Computed values

| Crystal | Space group | Case | Method | Remark | Result |
|---|---|---|---|---|---|
| step-and-terrace 4H-SiC(000-1) surface, H-covered, with a step height of one bilayer | - | reaction SiH2Cl2(g) + H* → SiH2Cl* + HCl(g) (exchange with a surface group; the two bonds swap partners) at a surface Si atom at a step's edge, 2.62 nm² cell | r2SCAN+rVV10 | - | Si-Si distance at the transition state (a bond that the reaction forms) 2.66 Å; Cl-H distance at the transition state (a bond that the reaction forms) 1.65 Å; Si-Cl distance at the transition state (a bond that the reaction breaks) 2.70 Å; Si-H distance at the transition state (a bond that the reaction breaks) 2.16 Å; lower bound on the transition state's imaginary frequency 837 cm-1 |
| otherwise clean Si(001)-2×1, strained by +3.0% in its plane | - | reaction SiH2Cl* → SiH2* + Cl* (decomposition of an adsorbed fragment; the group's Cl moves to a surface Si atom that is three or more bonds from its site, and its Si atom bonds to a surface Si atom that is two bonds from its site) at the two atoms of one dimer (Si-SiH2Cl and Si-Cl), 2.51 nm² cell | r2SCAN+rVV10 | a bare dimer is flat rather than buckled in some state; on this stretched face a flat dimer may be lower | Cl-Si distance at the transition state (a bond that the reaction forms) 2.28 Å; Si-Si distance at the transition state (a bond that the reaction forms) 3.18 Å; Si-Cl distance at the transition state (a bond that the reaction breaks) 2.61 Å; lower bound on the transition state's imaginary frequency 195 cm-1 |
| amorphous In-Ga-Zn oxide (In:Ga:Zn = 3:1:1) | - | 16 O atoms (those within 4 Å of the defect) at an O vacancy holding one H (charge -1; as H on metal; the missing O was bonded to 3 In and 1 Ga; nearest metals Ga at 1.4 Å, In at 2.0 Å, In at 2.5 Å, In at 3.6 Å and Ga at 3.9 Å) | r²SCAN | not checked against measurements; a learned potential made the glass; metals trap two of the electrons, and in HSE06 such forms are almost never as stable as charge +1; without the cell's charged background, about 0.2 eV higher per unit of positive charge | mean initial-state O 1s binding-energy shift (relative to the same atoms without the defect) -0.01 eV |
| the reaction CH3CH2I* → CH2CH2I* + H* on Ru(0001) precovered with 1.9 (EtCp) per nm² | - | 1.59 nm² cell | harmonic transition-state theory on rev-vdW-DF2 | this method missed its lab check on clean surfaces' barriers; any barrier to entering the layer is left out; the saddle is mainly another motion than the bond's breaking; may be too fast, as any rise to the separated fragments isn't counted; a reactant or product has no intact minimum; further bonds break past the saddle | log10 of the reaction probability per collision from the gas (300 °C, if the layer doesn't block it) 0.0 |
| Al(CH3CH(CH3)O)I2 adsorbed on the aluminum-terminated (110) surface of γ-phase TiAl | - | - | r2SCAN+rVV10//rev-vdW-DF2 | the same calculation in rev-vdW-DF2 missed its lab check; some starts fell apart, so it may be short-lived; the slab's lower magnetic state isn't used | adsorption energy (negative if bound) -3.02 eV; formation energy (against Al(s), CH4(g), H2O(g), HI(g) and H2(g)) -3.35 eV |
| the aqueous equilibrium [MoO3(OH)]⁻ + C6H5NO2 ⇌ [MoO3(C6H4NO2)(H2O)]⁻ | - | ligand, in any protonation state: picolinate | ωB97M-V/SMD//B3LYP-D4 with 12 explicit outer waters plus a DLPNO-CCSD(T) correction found without them | not checked against measurements, and ωB97M-V/SMD's mean absolute error on binding constants is 1.8 log units | log10 of the equilibrium constant at 25 °C 4.6 |
| amorphous InGaZnO4 of low density (5.53 g/cm³) | - | O atom (bonded to 1 In and 2 Zn at 1.87 to 2.07 Å), defect-free, quenched sample 8 | HSE06 on r2SCAN geometries | such values missed their lab check; a learned potential made the glass | quadrupole coupling C_Q of ¹⁷O 3.46 MHz |
| amorphous In-Ga-Zn-O (In:Ga:Zn = 1:3:2) | - | O atom (bonded to 2 Ga and 1 Zn; 2.59 Å from the defect) at an O vacancy (charge +2; the missing O was bonded to 3 Ga; nearest metals Ga at 1.7 Å, Ga at 1.9 Å, Zn at 3.1 Å, Zn at 3.3 Å and Ga at 3.4 Å) | r²SCAN | not checked against measurements; a learned potential made the glass; includes a lasting rearrangement of the glass; without the cell's charged background, about 0.2 eV higher per unit of positive charge; with the core hole its sign may differ | initial-state O 1s binding-energy shift (relative to its element's mean in the defect-free film) 0.15 eV; initial-state O 1s binding-energy shift (relative to the same atom without the defect) 0.10 eV |
| bond-breaking step that turns adsorbed AlCl4 into adsorbed AlCl3 plus chlorine adatom on Al/Co-terminated CoAl(110) | - | - | optB88-vdW//rev-vdW-DF2 | this method puts whole depositions too far uphill; a bond is so stretched that an adsorbate may be little more than its pieces | reaction energy (each species adsorbed separately) -0.01 eV |
| GaN | - | F–H defect pair (F_i–H_i), in its lowest form at each charge | DD-r2SCAN | not checked against measurements | lowest principal value of the elastic dipole (positive if it expands the crystal) (charge 0) 11.1 eV; middle principal value of the elastic dipole (positive if it expands the crystal) (charge 0) 12.0 eV; highest principal value of the elastic dipole (positive if it expands the crystal) (charge 0) 24.9 eV |
| Zn-doped GaAs (F-43m, 8.1×10²⁰ cm⁻³, 3.7% of Ga sites substituted) | - | periodic array of neutral dopants, at the undoped r2SCAN lattice, no spin-orbit coupling | LAK on r2SCAN geometries | not checked against measurements | Fermi level below the valence band edge (undoped host with as many holes in rigid bands) 0.247 eV; density of states at the Fermi level (undoped host with as many holes in rigid bands) 5.2e+21 per eV per cm³ |
| ligand substitution [Ru(H2O)6]²⁺ + C2H3O2⁻ ⇄ [Ru(C2H3O2)(H2O)5]⁺ + H2O in aqueous medium | - | ligand, in any protonation state: acetate | r2SCAN-D4/SMD//B3LYP-D4 with 12 explicit outer waters | the same calculation in ωB97M-V/SMD missed its lab check; the method's mean absolute error on like measurements is 1.9 log units; a structure keeps a stray imaginary mode | log10 of the binding constant at 25 °C 4.1 |
| BN | #216 | H at an interstitial site (H_i), charge -1, C3v symmetry, local vibrational mode: the highest of 2, mainly a stretch of B-H | r²SCAN | rough, as the stretch pulls hard on its neighbours | isotope shift of the harmonic wavenumber (D in place of the defect's H) -728.8 cm-1; harmonic H/D wavenumber ratio (D in place of the defect's H) 1.382; isotope shift of the harmonic wavenumber (¹⁰B in place of ¹¹B at a B 1.18 Å from the defect's H) 3.4 cm-1 |
| OH-terminated amorphous SiO2 (4.1 OH nm⁻²) | - | Si atom (in H8NSi3; bonded to 3 H and N; one of 2 alike) of the adsorbed product of the step O-H* + SiH3(NSi2H6) → O-SiH2(NSi2H6)* + H2, coverage 0.69 per nm² | r2SCAN ΔSCF on r2SCAN+rVV10 geometries | not checked against measurements; one small patch, and a learned potential made the glass; the surface is metastable, as it has a lower form; the product may have lower forms | core-level Si 2p3/2 binding-energy shift (relative to Si bonded to 3 H and N in gaseous SiH3(NSi2H6)) -0.51 eV; initial-state part of the Si 2p3/2 shift (relative to Si bonded to 3 H and N in gaseous SiH3(NSi2H6)) 0.24 eV; final-state (screening) part of the Si 2p3/2 shift (relative to Si bonded to 3 H and N in gaseous SiH3(NSi2H6)) -0.75 eV |
| a-Ga2O3 | - | O atom (bonded to 3 Ga at 1.84 to 1.92 Å) (the 3rd highest in coupling of 3 such), defect-free, quenched sample 4 | r2SCAN with semicore states | such values missed their lab check; a learned potential made the glass | quadrupole coupling C_Q of ¹⁷O 3.78 MHz |
| m-phase ZrO2(010) film between TiN(001) contacts | - | O atom (bonded to 2 Zr at 1.96 to 2.24 Å and 1 Ti at 1.98 Å; 2.0 Å into the monoclinic ZrO2(010) from the electrode's outer plane) in a stack | r2SCAN ΔSCF | atoms' shifts narrowly missed their lab check; one small model of the interface; the stack has a lower, rebuilt form; the stack's own moments are left out; the oxide's binding energies are probably too high | core-level O 1s binding energy (from the Fermi level, calibrated to one measured line) 530.46 eV |
| 5-layer stack of MoS2 in AbA CaC BcB AbA BaB stacking | - | sites lettered from the bottom, anions in capitals | HSE06 on r2SCAN+rVV10 geometries | not checked against measurements | conduction band minimum relative to the vacuum above (at K) -4.218 eV; share of the conduction band minimum on layer 1 from the bottom 0.00 %; share of the conduction band minimum on layer 2 from the bottom 0.00 %; share of the conduction band minimum on layer 3 from the bottom 0.00 %; share of the conduction band minimum on layer 4 from the bottom 100 %; share of the conduction band minimum on layer 5 from the bottom 0.00 % |
| the gas-phase addition MoOCl4 + BCl3 → Mo(BCl2O)Cl5 | - | - | transition-state theory with Eckart tunneling on PW6B95-D3(BJ)//ωB97X-D3(BJ) | not checked against measurements; may be far slower at low pressure | log10 of the rate constant in cm³ molecule⁻¹ s⁻¹ (100 °C, high-pressure limit) -22.2; log10 of the rate constant in cm³ molecule⁻¹ s⁻¹ (200 °C, high-pressure limit) -20.7; log10 of the rate constant in cm³ molecule⁻¹ s⁻¹ (300 °C, high-pressure limit) -19.7; log10 of the rate constant in cm³ molecule⁻¹ s⁻¹ (400 °C, high-pressure limit) -18.9 |
| B3-type AlN with cation-site occupancies of 4.17% Li and 8.33% Ti | - | stress-free, one quasi-random Al42Ti4Li2N48 cell | PBEsol | not checked against measurements | lattice constant a 4.401 Å |
| gaseous CH3CH(CH3)CH2CH(CH3)CH3 | - | - | PBE0-D3(BJ) | - | shortest C-H distance 1.090 Å; longest C-H distance 1.10 Å; shortest C-C distance 1.520 Å; longest C-C distance 1.53 Å |
| ordered Si0.5Ge0.5 | #216 | recoiling Si atom, bonded to 4 Ge, 144-atom cell at 0 K, kicked along [-1 -0.72 0.65], 11° from pointing at a bonded neighbour, on a line that passes 0.5 Å from the Ge atom 2.4 Å ahead, one trajectory after a recoil of 20.6 eV | HSE06 on r2SCAN geometries | not checked against measurements | potential energy over the perfect crystal's (at the trajectory's highest frame) 16.84 eV |
| polar orthorhombic HfO2 | #29 | Mo substitutional on Hf (Mo_Hf) | r2SCAN with HSE06 band edges | - | zero phonon line (electron capture at charge +1) 3.47 eV; relaxation energy (electron capture at charge +1) 0.93 eV; mean phonon energy (electron capture at charge +1) 77 meV; lower bound on the Huang Rhys factor (electron capture at charge +1) 12.1; classical barrier to nonradiative capture (electron capture at charge +1) 1.74 eV; emission width at 300 K (electron capture at charge +1) 0.66 eV |
| clean NiSi(010) (Pnma setting, b the shortest axis) | - | surface Si atom (bonded to 4 Ni and Si, and to N and Si of the adsorbate; 0.1 Å above the adsorbate-free surface's top heavy atom) beside intact adsorbed SiH3(NiPr2), coverage 0.89 per nm² | PBEsol ΔSCF on r2SCAN+rVV10 geometries | its lab check passed, but had no case like this; the thin slab distorts; the surface is metastable, as it has a lower form | core-level Si 2p3/2 binding energy (from the Fermi level, calibrated to one measured line) 100.30 eV; core-level Si 2p3/2 binding-energy shift (relative to the substrate's own line) 0.53 eV |
| Li vacancy on the Al/Li-terminated (110) surface of L1_2 Al3Li | - | top atoms shifted to the lowest form found in the cut's own cell | RPBE | not checked against measurements; this form of the face wouldn't be stable in equilibrium | effective formation energy (against the bulk, stoichiometric crystal at 300 °C) 0.47 eV |
| Mg/Si co-substituted wurtzite Al0.75Sc0.25N with cation-site fractions of 8.33% Mg and 8.33% Si | - | stress-free, one quasi-random Al28Sc12Si4Mg4N48 cell | r2SCAN+rVV10 | - | longitudinal sound speed along c at open circuit 9.22 km/s |
| Ir | #225 | free-standing 1.11 nm thick (111) film, 5 atomic layers, with 7.8 F atoms/nm² adsorbed in an ordered layer on the top face | PBEsol on rescaled r2SCAN geometries | - | density of states at the Fermi level (per atom of the conductor) 1.16 states/(eV atom) |
| dissociation of adsorbed CCHCHCHCCH2CH2CO into adsorbed CCHCHCHCCHCH2CO and H on Rh(211) | - | - | optB88-vdW//rev-vdW-DF2 | the same calculation in rev-vdW-DF2 missed its lab check | activation barrier from the adsorbed reactant 0.56 eV |
| aniline adsorbed on bare bixbyite In2O3(111) | - | coverage 0.56 per nm², intact | ωB97M-V//r2SCAN+rVV10 | - | adsorption energy (negative if bound) -1.83 eV |
| gaseous AlCl3(NH3)⁻ | - | doublet, anion of: amminetrichloroaluminium | ωB97X-D3(BJ) | - | zero-point energy 1.149 eV; lowest harmonic wavenumber 93 cm-1; highest harmonic wavenumber 3286 cm-1 |
| amorphous In-Zn mixed oxide with a molar In-to-Zn ratio of 1:3 | - | Zn atom (bonded to 5 O; to 4 O without the defect; 2.54 Å from the defect) at interstitial H (charge +1; as a hydroxyl; nearest metals Zn at 2.5 Å, Zn at 2.5 Å, Zn at 2.6 Å, Zn at 2.6 Å and Zn at 2.6 Å) | r²SCAN | such values missed their lab check; a learned potential made the glass; includes a lasting rearrangement of the glass | quadrupole coupling C_Q of ⁶⁷Zn 11.7 MHz; field-gradient asymmetry η 0.70 |
| dissociation of adsorbed Al(CH3)F2 into adsorbed Al(CH3)F and F on Mo(321) | - | - | r2SCAN+rVV10//rev-vdW-DF2 | the same calculation in rev-vdW-DF2 missed its lab check | activation barrier from the adsorbed reactant 0.34 eV; energy of the transition state relative to the gas-phase reactant -2.50 eV |
| V_O defect in amorphous Ga-Zn oxide, Ga/Zn = 1/1 | - | 162-atom sample no. 3 | DD-PBE0 + transition-state theory with r2SCAN prefactors | a learned potential made the glass; not checked against measurements | log10 of the defect's diffusivity in cm²/s (charge +2, at 100 °C) -22.2; log10 of the defect's diffusivity in cm²/s (charge +2, at 200 °C) -17.4; log10 of the defect's diffusivity in cm²/s (charge +2, at 300 °C) -14.3; log10 of the defect's diffusivity in cm²/s (charge +2, at 400 °C) -12.2 |